Calculated properties

Calculations on a surface Si atom (bonded to 4 Ni and Si, and to Ni of the adsorbate; level with the adsorbate-free surface's top heavy atom) beside reacted Ni(CO)4 (split into C3NiO3 (on Ni and Si) and CO (on Ni)) on bare Pnma-NiSi(010) (shortest cell edge along b) (coverage 0.89 per nm²) with r2SCAN+rVV10 (remark: the thin slab distorts; the surface is metastable, as it has a lower form; other products may be lower) yield a shortest bond length Si-Ni of 2.33 Å, a longest bond length Si-Ni of 2.39 Å, a bond length Si-Si of 2.49 Å and a bond length Si-Ni (to the adsorbate) of 2.25 Å.